According to HSE06 ΔSCF on r²SCAN geometries, an O atom (neighbours Zn at 1.95 Å (which has 4 O), Zn at 1.97 Å (4 O), Zn at 2.14 Å (4 O), In at 2.19 Å (5 O); 2.58 Å from the defect) at interstitial H (charge -1; as H on metal; nearest metals Zn at 1.7 Å, Zn at 1.8 Å, Zn at 2.4 Å, Zn at 3.0 Å and Zn at 3.3 Å) in a-In-Zn-O (cation ratio In:Zn = 1:3) (remark: not checked against measurements; a learned potential made the glass; it may ionize in a larger cell; usually not the lowest form at this charge; without the cell's charged background, about 0.2 eV higher per unit of positive charge) has an O 1s core-level binding energy shift relative to the O average in the defect-free film of -0.68 eV.
At the HSE06 ΔSCF on r²SCAN geometries level, an O atom (of a hydroxyl; neighbours Ga at 1.91 Å (which has 5 O), Ga at 1.98 Å (6 O); H at 0.968 Å; 0.97 Å from the defect) at interstitial H (charge -1; as a hydroxyl; nearest metals Ga at 2.4 Å, Ga at 2.6 Å, Ga at 2.8 Å, Ga at 2.8 Å and Ga at 2.9 Å) in amorphous Ga2O3 (a-Ga2O3) (remark: a learned potential made the glass; metals trap two of the electrons; without the cell's charged background, about 0.2 eV higher per unit of positive charge) shows an O 1s core-level binding energy shift relative to the O average in the defect-free film of 1.25 eV.
At the HSE06 ΔSCF on r²SCAN geometries level, an O atom (neighbours In at 2.07 Å (which has 5 O), In at 2.12 Å (4 O), In at 2.16 Å (5 O); 2.63 Å from the defect) at interstitial H (charge -1; as H on metal; nearest metals Ga at 1.6 Å, In at 2.1 Å, In at 2.9 Å, Zn at 3.4 Å and Ga at 3.7 Å) in a-InGaZnO (In:Ga:Zn = 2:1:3) (remark: not checked against measurements; a learned potential made the glass; usually not the lowest form at this charge; includes a lasting rearrangement of the glass; without the cell's charged background, about 0.2 eV higher per unit of positive charge) shows an O 1s core-level binding energy shift relative to the O average in the defect-free film of -0.90 eV.
At the HSE06 ΔSCF on r²SCAN geometries level, the Ti_Hf–Y_Hf center in monoclinic hafnium(IV) oxide (space group No. 14) (charge -1, atom: O with 1 Ti at 1.82 Å, 1 Hf at 2.15 Å and 1 Y at 2.24 Å, 1.8 Å from the defect) (remark: such values missed their lab check) shows a ΔEB(O 1s) relative to the same site in the perfect lattice of -0.18 eV and an O 1s binding energy minus its site-averaged value in the defect-free lattice of -0.44 eV.
According to HSE06 ΔSCF on r²SCAN geometries, the Ge_Al–Y_Al center in corundum (aluminum(III) oxide) (charge -1, atom: O with 2 Al at 1.80 to 1.92 Å, 1 Y at 2.05 Å and 1 Ge at 2.16 Å, 2.0 Å from the defect) (remark: such values missed their lab check) has a ΔEB(O 1s) relative to the perfect crystal of -1.34 eV.
At the LAK ΔSCF on r²SCAN geometries level, an O atom (bonded to 2 Si at 1.64 to 1.76 Å and 1 Ti at 2.17 Å; 3.0 Å from the defect's centre; 2.1 Å into the amorphous SiO2 from the electrode's outer plane) at H on O's site (2.0 Å into the amorphous SiO2 from the electrode's outer plane) in a stack of TiN(001)–amorphous SiO2–TiN(001) junction with O added at an areal density of 1.7 nm⁻² (remark: atoms' shifts narrowly missed their lab check; one small model of the interface; the shift's zero is unsure by a few tenths of an eV) shows an O 1s XPS peak shift toward higher binding energy relative to the mean line of defect-free a-SiO2 at 3–5.5 Å from the metal of -0.03 eV.
According to r²SCAN ΔSCF, an O atom (neighbours Zn at 1.99 Å (which has 4 O), In at 2.10 Å (6 O), In at 2.23 Å (6 O), In at 2.28 Å (5 O)) in a-In-Zn-O (cation ratio In:Zn = 1:1) (defect-free, quenched sample 5) (remark: not checked against measurements; a learned potential made the glass) has an O 1s core-level binding energy shift relative to the O average in the defect-free film of -0.01 eV.
According to PBEsol ΔSCF on HSE06 geometries, an O atom (bonded to 1 Si at 1.62 Å and 2 Hf at 2.19 to 2.23 Å; 2.3 Å from the defect's centre; at the interface) at an O vacancy (charge +1; spin moment 1 μB; 0.7 Å into the monoclinic HfO2 from the interface) in a stack of m-HfO2(001) on a-SiO2 (remark: atoms' shifts narrowly missed their lab check; one small model of the interface; the mean of any spin-split line) has an O 1s core-level shift relative to the mean binding energy inside the defect-free monoclinic HfO2 of 1.37 eV.